First-principles data

According to WC, Cs3RbBr3I (Amm2) (remark: doubtful: it includes the strain energy of another functional's geometry) has an energy of mixing from Rb4Br3I and Cs4Br3I in the Cmmm structure of 1.620 meV/atom.